According to DFT (r2SCAN), tetragonal YCu6Ge2 in P4/mmm has a ΔE_f of -0.25 eV/atom. At the DFT (r2SCAN) level, 4H-Cu in P63/mmc shows a ΔE_f of 0.00 eV/atom. According to r2SCAN+rVV10, monoclinic Cs2U2ZrSe6 in C2/m has a ΔE_f of -1.62 eV/atom. At the r2SCAN+U+rVV10 level, monoclinic ScCrCl6 in C2 shows a ΔE_f of -1.92 eV/atom. According to r2SCAN+U, triclinic Li5V7O12 in P1 has a ΔE_f of -2.43 eV/atom. According to DFT (r2SCAN), BaAu2Ga in Pnma has a ΔE_f of -0.63 eV/atom. According to DFT (r2SCAN), CoNi3Cu2 in P-3m1 has a ΔE_f of 0.05 eV/atom. At the DFT (r2SCAN) level, monoclinic Sr2AuIn2 in C2/m shows a ΔE_f of -0.63 eV/atom.